First-principles data

With HSE06, we obtain for an O vacancy with 2 N in place of 2 O beside it near the interface of orthorhombic HfO2(100) on amorphous SiO2 (offset 0.3 Å from interface no. 1 toward the interior of the orthorhombic HfO2) (remark: one site in one model; shallow levels aren't counted; the defect moves or rebonds away from this site; includes a wider rearrangement of the stack; a more oxidized form may be more stable) a most stable charge state for EF at the valence band maximum of orthorhombic HfO2 of 4 e and a stable charge state with the Fermi level at the CBM of orthorhombic HfO2 of -2 e. Calculations on an O vacancy near the o-HfO2(100)/a-Al2O3 interface (at a depth of 1.9 Å in amorphous Al2O3 from interface 2, 3-fold coordinated by Al) with r²SCAN (remark: one site in one model; shallow levels aren't counted; a lower structure may be missing) yield a most stable charge state for EF at the valence band maximum of orthorhombic HfO2 of 2 e and a stable charge state with the Fermi level at the CBM of orthorhombic HfO2 of 0.00 e.